First-principles data

silver copper bromide (AgCuBr2) (R3m, No. 160), uniaxial strain ∥ [0001]: +0.75% by PET-OMAD-S (machine-learned potential) → atomic volume 24.9 Å³/atom
Fe-Pt-Ni compound Fe3Pt2Ni3 (P4mm, No. 99), uniaxial strain ∥ [110]: -1.5% by EAM (force field) → atomic volume 11.6 Å³/atom
scandium copper indium oxide (ScCu2InO4) (C2/m, No. 12), (010)-plane biaxial strain: +3% by r2SCAN → atomic volume 13.8 Å³/atom
magnesium tin oxide (MgSn3O4) (P4mm, No. 99), under 6 GPa by PBE+D3(BJ) → atomic volume 15.0 Å³/atom
calcium cobalt oxide (CaCo2O4) (Fd-3m, No. 227) by PBEsol → atomic volume 10.5 Å³/atom
K2ClBr (P4mm, No. 99) by PBE → atomic volume 30.3 Å³/atom
bismuth scandium aluminum oxide (Bi2ScAlO6) (P-6m2, No. 187) by PBEsol → atomic volume 13.7 Å³/atom
In2Ga2As3Sb (R3m, No. 160), uniaxial strain ∥ [0001]: -1.5% by PBEsol → atomic volume 26.7 Å³/atom